Simulation summary

crystal; symmetry; system; theory; remark; result
Mo2C; P-31m; -; SevenNet-l3i5 (machine-learned potential); -; V/N 12.6 Å3/atom
triclinic AgGaSO; P1, No. 1; ordered P1 structure with 55% unlike-atom pairs; evGW@r2SCAN; doubtful: a label or description may not fit the structure that was computed; "strong-absorption edge at α = 10 × 10⁴ cm⁻¹ 3.942 eV; reflectance at 589 nm 16.00 %; RI at 589 nm 2.333; imaginary refractive index (589 nm) 0.000; RI at 193 nm 2.482; imaginary refractive index (193 nm) 1.049"
trigonal NpAlGa; P3m1, No. 156; -; HISS; -; calculated energy band gap 0.00 eV
Cd2HgSe2Te; P3m1; -; DFT (PBEsol); -; "arithmetic mean of the Voigt and Reuss shear moduli 14.23 GPa; E_VRH 38.83 GPa; C11 71.92 GPa; C12 38.69 GPa; C13 33.77 GPa; C33 74.80 GPa"
monoclinic C₂H₄N₂Te₂; P2₁/c, No. 14; -; HSE06+D3; -; calculated minimum direct band gap 1.918 eV
trigonal InGa₂Al₃As₆; P3m1, No. 156; under uniaxial strain of +1.6% in the [11-20] direction; DFT (r2SCAN); -; V/N 23.9 Å3/atom
orthorhombic Ag₂AsOF₅; Imm2, No. 44; -; SevenNet-0+D3(BJ) (machine-learned potential); -; formation energy per atom -1.42 eV per atom
tetragonal Li₈Si; I4/mmm, No. 139; -; vdW-DF; doubtful: it includes the strain energy of another functional's geometry; formation energy per atom -0.09 eV per atom